Calculated properties

r2SCAN run on intermetallic Ti3Cu2Al(010) surface (Pmmn, #59), 8.3 Å thick (remark: doubtful: it includes the strain energy of another functional's geometry) finished: surface energy per unit area = 2.14 J/m^2
LDA run on Zr2CN(10-10) surface (R-3m, #166), 4.7 Å thick (remark: doubtful: it includes the strain energy of another functional's geometry) finished: surface energy per unit area = 3.64 J/m^2
PBE run on BaTi2As2O (P4/mmm), Hf substituting for Ti, 1 in 8 finished: mean density of states in a window of roughly ±0.4 eV centred on EF = 0.572 states/eV per atom
r2SCAN run on In3AsSb2(10-10) surface (P-3m1, #164), 10.6 Å thick (remark: doubtful) finished: mean density of states in a window of roughly ±0.2 eV centred on EF = 0.362 states/eV per atom
LDA run on Cd5S2SeTe2 (Cm, #8), substitutional As impurity at the Te site (site 2 of 2), 1 of 6 replaced (remark: doubtful) finished: total magnetic moment per cell = 0.277 μ_B, highest spin moment of any atom = 0.048 μ_B
PBE run on strontium magnesium hydride (Sr2MgH6) (P-3m1, #164), (10-10) surface plane, 9.4 Å thick (remark: doubtful: it includes the strain energy of another functional's geometry) finished: surface energy per unit area = 0.65 J/m^2
PBEsol run on potassium rubidium hydride (KRbH2) (P4/mmm, #123) finished: V/N = 24.1 Å³/atom
AM05 run on intermetallic CuAuSn, (001) slab, thickness ~13 Å, Sb replacing the outermost Sn atoms (remark: doubtful) finished: mean density of states in a window of roughly ±0.2 eV centred on EF = 0.447 states/eV per atom